Calculated properties

r2SCAN predicts that Sn_i in Ti3SiC2 in P63/mmc (remark: not checked against measurements; it pushes an atom of Si off its site) has a solution energy (against bulk Sn) of 1.50 eV.